Computed values

Ta₂MoAu (P4/mmm) by r2SCAN meta-GGA -> unscreened plasma energy of free electrons 4.82 eV, lowest plasmon 14.88 eV, sunlight absorbed by an opaque piece 44 %, daylight through a 10 nm film 18 %, width of hyperbolic range 0.00 eV, mean interband ε2 from 800 to 2500 nm 31
Au4Zn2In (Cmcm) by r2SCAN meta-GGA -> unscreened plasma energy of free electrons 6.55 eV, least unscreened plasma energy over polarisations 5.21 eV, lowest plasmon 10.65 eV, plasmonic quality −ε1/ε2 at 633 nm 1.2, sunlight absorbed by an opaque piece 21 %, daylight through a 10 nm film 20 %
Y3SiTe2 (C2/c) by r²SCAN+rVV10 -> unscreened plasma energy of free electrons 3.52 eV, least unscreened plasma energy over polarisations 3.16 eV, lowest plasmon 1.07 eV, width of clear window above plasmon 0.00 eV, sunlight absorbed by an opaque piece 63 %, daylight through a 10 nm film 44 %
YAg₂Sn₃Se₆ (C2/m) by r²SCAN+rVV10 -> unscreened plasma energy of free electrons 2.41 eV, least unscreened plasma energy over polarisations 2.31 eV, lowest plasmon 15.37 eV, sunlight absorbed by an opaque piece 62 %, daylight through a 10 nm film 33 %, width of hyperbolic range 0.00 eV
Ag8ZnAl2 (C2/m) by r2SCAN meta-GGA -> unscreened plasma energy of free electrons 7.14 eV, least unscreened plasma energy over polarisations 6.69 eV, plasmonic quality −ε1/ε2 at 633 nm 1.7, sunlight absorbed by an opaque piece 20 %, daylight through a 10 nm film 35 %, width of hyperbolic range 0.00 eV
RhPt₂Au (R-3m) by r2SCAN meta-GGA -> unscreened plasma energy of free electrons 6.70 eV, least unscreened plasma energy over polarisations 5.83 eV, plasmonic quality −ε1/ε2 at 633 nm 0.77, sunlight absorbed by an opaque piece 25 %, daylight through a 10 nm film 19 %, width of hyperbolic range 0.00 eV
V3MoRu2 (P4/mmm) by r2SCAN meta-GGA -> unscreened plasma energy of free electrons 4.27 eV, least unscreened plasma energy over polarisations 3.73 eV, lowest plasmon 11.10 eV, sunlight absorbed by an opaque piece 35 %, daylight through a 10 nm film 11 %, width of hyperbolic range 0.00 eV
Ti₃Cu₄ (I4/mmm) by r2SCAN meta-GGA -> unscreened plasma energy of free electrons 3.29 eV, least unscreened plasma energy over polarisations 1.83 eV, lowest plasmon 14.67 eV, sunlight absorbed by an opaque piece 45 %, daylight through a 10 nm film 19 %, width of hyperbolic range 0.00 eV
AgSbSeS (P4/mmm) by r2SCAN meta-GGA -> unscreened plasma energy of free electrons 3.34 eV, least unscreened plasma energy over polarisations 2.43 eV, lowest plasmon 16.90 eV, plasmonic quality −ε1/ε2 at 633 nm 0.35, sunlight absorbed by an opaque piece 35 %, daylight through a 10 nm film 24 %
Mo2Rh6Pt (C2/m) by r2SCAN meta-GGA -> unscreened plasma energy of free electrons 4.02 eV, least unscreened plasma energy over polarisations 3.76 eV, lowest plasmon 9.58 eV, plasmonic quality −ε1/ε2 at 633 nm 0.26, sunlight absorbed by an opaque piece 26 %, daylight through a 10 nm film 7 %
ScTi₂ (Cmcm) by r2SCAN meta-GGA -> unscreened plasma energy of free electrons 1.65 eV, least unscreened plasma energy over polarisations 0.70 eV, lowest plasmon 8.35 eV, sunlight absorbed by an opaque piece 43 %, daylight through a 10 nm film 19 %, width of hyperbolic range 0.00 eV
VCo₃ (Pm-3m) by r2SCAN meta-GGA -> unscreened plasma energy of free electrons 4.27 eV, lowest plasmon 12.31 eV, plasmonic quality −ε1/ε2 at 633 nm 0.03, sunlight absorbed by an opaque piece 34 %, daylight through a 10 nm film 10 %, mean interband ε2 from 800 to 2500 nm 51
Sc₄Mg₃Rh (P4/mmm) by r2SCAN meta-GGA -> unscreened plasma energy of free electrons 3.62 eV, least unscreened plasma energy over polarisations 3.29 eV, lowest plasmon 11.89 eV, plasmonic quality −ε1/ε2 at 633 nm 0.31, sunlight absorbed by an opaque piece 42 %, daylight through a 10 nm film 35 %
Ca₂La₂Ru (P4/mmm) by r2SCAN meta-GGA -> unscreened plasma energy of free electrons 2.81 eV, least unscreened plasma energy over polarisations 2.54 eV, lowest plasmon 10.30 eV, plasmonic quality −ε1/ε2 at 633 nm 0.31, sunlight absorbed by an opaque piece 40 %, daylight through a 10 nm film 32 %
TaPtZn (P-62m) by r2SCAN meta-GGA -> unscreened plasma energy of free electrons 3.48 eV, least unscreened plasma energy over polarisations 1.85 eV, lowest plasmon 15.32 eV, sunlight absorbed by an opaque piece 43 %, daylight through a 10 nm film 16 %, width of hyperbolic range 0.00 eV
Pd₃Pt₄Ge (I4/mmm) by r2SCAN meta-GGA -> unscreened plasma energy of free electrons 3.58 eV, least unscreened plasma energy over polarisations 2.72 eV, lowest plasmon 22.08 eV, plasmonic quality −ε1/ε2 at 633 nm 0.72, sunlight absorbed by an opaque piece 29 %, daylight through a 10 nm film 20 %